formula  system  method  remark  result
NH3-assisted hydrolysis of the Si–Si bond in the silicon cluster model Si(SiH3)3-SiH3 in aqueous solution  3 additional explicit water molecules, 1 M etchant, associative mechanism  PBE0-D3(BJ)/SMD//B3LYP-D4  this method missed its lab check  effective activation Gibbs energy at 25 °C (maximum rise above the lowest preceding minimum, reactants included) 106.6 kJ mol⁻¹; log10 of the Eyring rate constant per bond (s⁻¹) at 25 °C and 1 M etchant -5.9
Si–N bond cleavage in Si(CH3)(NH2)2-NHSiH3 (SiCN cluster model) by HF with HCl in aqueous solution  3 more waters included explicitly, 1 mol dm⁻³ etchant with its components already associated, proceeds associatively  PBE0-D3(BJ)/SMD//B3LYP-D4  this method missed its lab check; probably overstates the barrier, as another protonated group would leave first; ωB97M-V's Si-N barriers are far below those from measured etch rates  effective activation Gibbs energy at 25 °C (maximum rise above the lowest preceding minimum, reactants included) 48.3 kJ mol⁻¹; decadic logarithm of the Eyring–Polanyi rate per bond in s⁻¹ at 25 °C with the pre-formed etchant complex at 1 mol dm⁻³ 4.3
aqueous cleavage of the Si-Sb bond of SiH2(OH)-SbH2 (a cluster model of antimony-doped silicon) by HF with H3O⁺  3 more waters included explicitly, 1 mol dm⁻³ etchant with its components already associated, proceeds associatively  ωB97M-V/SMD//B3LYP-D4  this method missed its lab check  effective activation Gibbs energy at 25 °C (maximum rise above the lowest preceding minimum, reactants included) 71.2 kJ mol⁻¹; decadic logarithm of the Eyring–Polanyi rate per bond in s⁻¹ at 25 °C with the pre-formed etchant complex at 1 mol dm⁻³ 0.3
oxidation of the Si-H bond of Si(SiH3)(OH)2-H by H2O2 in HCl-containing aqueous solution, Si(SiH3)(OH)2-H modelling Si  stepwise oxidation by 1 molar preassociated etchant with 3 added explicit waters  PBE0-D3(BJ)/SMD//B3LYP-D4  this method missed its lab check  effective activation Gibbs energy at 25 °C (maximum rise above the lowest preceding minimum, reactants included) 93.3 kJ mol⁻¹; decadic logarithm of the Eyring–Polanyi rate per bond in s⁻¹ at 25 °C with the pre-formed etchant complex at 1 mol dm⁻³ -3.6
Al–N bond breaking in AlCl2(H2O)-NHAl(OH)2(H2O) (AlN model cluster) by H2O2(aq) with its O–O bond retained  1 M etchant, 3 more waters treated explicitly, bond from the metal to the incoming group forms first  ωB97M-V/C-PCM//B3LYP-D4  this method missed its lab check; the metal has fewer neighbors than in many solids, so may react far more easily than its film; the metal may hold too few waters; ωB97M-V's barriers on metals are below measured ones; forms with a further bridge, which can be much lower, were left out  effective activation Gibbs energy at 25 °C (maximum rise above the lowest preceding minimum, reactants included) 75.2 kJ mol⁻¹; log10 of the Eyring rate constant per bond (s⁻¹) at 25 °C and 1 M etchant -0.4
oxidation of the Ge–S bond in the GeS2 cluster model GeH2(OH)-SGeH3 by H2O2 in aqueous solution  3 further explicit waters, etchant at 1 mol/L, a second alternative to the lowest path found, multistep oxidation  r2SCAN-D4/SMD//B3LYP-D4  this method missed its lab check; rough, as a constrained structure stands in for a saddle  effective activation Gibbs energy at 25 °C (maximum rise above the lowest preceding minimum, reactants included) 87.9 kJ mol⁻¹
aqueous cleavage of the Si-N bond of Si(SiH3)3-NHSiH3 (a cluster model of silicon-rich nitride) by HF with H3O⁺  3 more waters included explicitly, 1 mol dm⁻³ etchant with its components already associated, proceeds associatively  LC-ωPBE-D3(BJ)/SMD//B3LYP-D4  this method missed its lab check; ωB97M-V's Si-N barriers are far below those from measured etch rates  effective activation Gibbs energy at 25 °C (maximum rise above the lowest preceding minimum, reactants included) 13.4 kJ mol⁻¹; decadic logarithm of the Eyring–Polanyi rate per bond in s⁻¹ at 25 °C with the pre-formed etchant complex at 1 mol dm⁻³ 10.4
acid hydrolysis of the Al–N bond in the AlN cluster model Al(OH)2(H2O)-NH2 by aqueous H3O⁺  3 more waters included explicitly, 1 mol dm⁻³ etchant, proceeds by hydrolysis  DLPNO-CCSD(T)/CBS//B3LYP-D4 plus ωB97M-V/SMD solvation  this method missed its lab check; the metal has fewer neighbors than in many solids, so may react far more easily than its film; the metal may hold too few waters; ωB97M-V's barriers on metals are below measured ones  effective activation Gibbs energy at 25 °C (maximum rise above the lowest preceding minimum, reactants included) 40.5 kJ mol⁻¹; log10 of the Eyring rate constant per bond (s⁻¹) at 25 °C and 1 M etchant 5.7
the aqueous cleavage of the Si-Si bond of SiH(NH2)2-SiH3 (a cluster model of silicon-rich nitride) by water  3 further explicit waters, in pure water, associative path  r2SCAN-D4/SMD//B3LYP-D4  this method missed its lab check  effective activation Gibbs energy at 25 °C (maximum rise above the lowest preceding minimum, reactants included) 58.0 kJ mol⁻¹; base-10 logarithm of the per-bond Eyring rate (s⁻¹) in neat water at 25 °C 2.6
aqueous cleavage of the Si-O bond of Si(OSiH3)2(O⁻)-OSiH3 (a cluster model of SiO2 in an alkali) by HF with H3O⁺  3 more waters included explicitly, 1 mol dm⁻³ etchant with its components already associated, proceeds associatively  PBE0-D3(BJ)/SMD//B3LYP-D4  this method missed its lab check  effective activation Gibbs energy at 25 °C (maximum rise above the lowest preceding minimum, reactants included) 48.1 kJ mol⁻¹; decadic logarithm of the Eyring–Polanyi rate per bond in s⁻¹ at 25 °C with the pre-formed etchant complex at 1 mol dm⁻³ 4.4
HF2⁻ etching of the Si-H bond of the SiH(CH3)2-H cluster (model for H-rich SiC or SiCO) in water  3 more waters included explicitly, 1 mol dm⁻³ etchant, proceeds directly with no adduct  ωB97M-V/C-PCM//B3LYP-D4  this method missed its lab check  effective activation Gibbs energy at 25 °C (maximum rise above the lowest preceding minimum, reactants included) 95.4 kJ mol⁻¹; log10 of the Eyring rate constant per bond (s⁻¹) at 25 °C and 1 M etchant -3.9
NH3-assisted hydrolysis of the Si–N bond in the silicon nitride cluster model Si(NH2)2(OH)-NH2 in aqueous solution  3 more waters included explicitly, 1 mol dm⁻³ etchant, proceeds directly with no adduct  ωB97M-V/C-PCM//B3LYP-D4  this method missed its lab check; ωB97M-V's Si-N barriers are far below those from measured etch rates  effective activation Gibbs energy at 25 °C (maximum rise above the lowest preceding minimum, reactants included) 72.2 kJ mol⁻¹; log10 of the Eyring rate constant per bond (s⁻¹) at 25 °C and 1 M etchant 0.1
oxidation by aqueous H2O2 plus HCl of the Si-Si back bond of Si(OH)-Si at a corner of an H-capped Si10 cluster ((111) model)  stepwise oxidation by 1 molar preassociated etchant with 3 added explicit waters  PBE0-D3(BJ)/SMD//B3LYP-D4  this method missed its lab check  effective activation Gibbs energy at 25 °C (maximum rise above the lowest preceding minimum, reactants included) 102.3 kJ mol⁻¹; decadic logarithm of the Eyring–Polanyi rate per bond in s⁻¹ at 25 °C with the pre-formed etchant complex at 1 mol dm⁻³ -5.1
cleavage of the Si-Si linkage in the Si:C cluster model SiF3-SiH2CH3 by aqueous HF2⁻  3 additional explicit water molecules, 1 M etchant, associative mechanism  r2SCAN-D4/SMD//B3LYP-D4  this method missed its lab check  effective activation Gibbs energy at 25 °C (maximum rise above the lowest preceding minimum, reactants included) 73.8 kJ mol⁻¹; log10 of the Eyring rate constant per bond (s⁻¹) at 25 °C and 1 M etchant -0.1
Si–N bond cleavage by aqueous HF2⁻ in the silicon nitride cluster model SiF3-NHSiH3  associative alternative to the lowest reaction path identified, at 1 M etchant with 6 more explicit waters  LC-ωPBE-D3(BJ)/SMD//B3LYP-D4  this method missed its lab check; the vibrations don't confirm a saddle; ωB97M-V's Si-N barriers are far below those from measured etch rates  effective activation Gibbs energy at 25 °C (maximum rise above the lowest preceding minimum, reactants included) 34.7 kJ mol⁻¹
Si-O scission by HF(aq) + H3O⁺(aq) in SiF3-OTi(OH)3 (Ti silicate cluster)  3 more waters included explicitly, 1 mol dm⁻³ etchant with its components already associated, proceeds associatively  r2SCAN-D4/SMD//B3LYP-D4  this method missed its lab check; the metal has fewer neighbors than in many solids, so may react far more easily than its film; the metal may hold too few waters; forms with a further bridge, which can be much lower, were left out  Gibbs energy of activation at 25 °C taken as the largest increase from the reactants or any preceding minimum on or off the reaction path 43.2 kJ mol⁻¹; decadic logarithm of the Eyring–Polanyi rate per bond in s⁻¹ at 25 °C with the pre-formed etchant complex at 1 mol dm⁻³ 5.2